Q: What does PBE give for the (110) ordered Mg₀.₅Cd₀.₅O surface in P4/mmm (9.2 Å film)?
A: The ⟨d_NN⟩ is 2.193 angstrom, the geometric slab thickness excluding atomic radii is 7.076 angstrom and the minimum interatomic distance is 2.101 angstrom.

Task: estimate the PBE result for In substituting for Ga in zinc-blende GaN in F-43m (1 in 16).
Answer: a-axis length 4.580 angstrom, mean dopant-site bond length (CN = 4) 2.136 angstrom and per-atom volume change ΔV/V_0 2.047 %

Q: What does PBEsol give for the (101) Cu₂Al₃ surface in I4/mmm (8.2 Å film)?
A: The density of states within about 0.2 eV of the Fermi energy is 0.379 states/eV per atom.

Task: estimate the LDA result for a sheet of GeTe (remark: doubtful).
Answer: electron effective mass m* 0.07 m₀